At the DFT (r2SCAN) level, the neutral V_Ga defect (site 1 of 4) in rhombohedral InGa4NAs4 [R3m] (40 atoms per supercell) shows a mean outward NN displacement Δr around the defect of -0.224 Å and a maximum displacement of a host atom from its unrelaxed position of 0.260 Å.
At the DFT (PBEsol) level, the neutral V_Al defect (site 1 of 2) in monoclinic Ga4Al3As7 [C2] (28 atoms per supercell) shows a mean outward NN displacement Δr around the defect of -0.292 Å and a maximum displacement of a host atom from its unrelaxed position of 0.348 Å.
According to DFT (r2SCAN), a neutral Mn-on-Al antisite in Mn4AlGe [Pmc21] (24-atom cell) has a mean outward NN displacement Δr around the defect of -0.004 Å and a maximum displacement of a host atom from its unrelaxed position of 0.110 Å.
According to DFT (PBEsol), a neutral Cu-on-Fe antisite in Cu2FeSiSe4 [Fmm2] (32-atom cell) has a mean outward NN displacement Δr around the defect of -0.003 Å and a maximum displacement of a host atom from its unrelaxed position of 0.044 Å.
At the DFT (r2SCAN) level, the neutral Ga_Al defect (next to 1 N) in monoclinic Ga3Al3NAs5 [Pm] (24 atoms per supercell) (remark: doubtful: the result may have an error that comes from the set-up or the analysis) shows a mean outward NN displacement Δr around the defect of 0.039 Å.
At the DFT (r2SCAN) level, the neutral V_Au defect (site 2 of 2) in tetragonal Mg2Sc2Au2AgZn [P-4m2] (32 atoms per supercell) shows a mean outward NN displacement Δr around the defect of -0.024 Å and a maximum displacement of a host atom from its unrelaxed position of 0.040 Å.
At the DFT (r2SCAN) level, the neutral V_Ti defect in orthorhombic TiTaSi4 [F222] (36 atoms per supercell) shows a mean outward NN displacement Δr around the defect of -0.029 Å and a maximum displacement of a host atom from its unrelaxed position of 0.145 Å.
According to DFT (r2SCAN), a neutral W-on-Ni antisite in WMoRuNi [Pmmm] (32-atom cell) has a mean outward NN displacement Δr around the defect of 0.057 Å and a maximum displacement of a host atom from its unrelaxed position of 0.073 Å.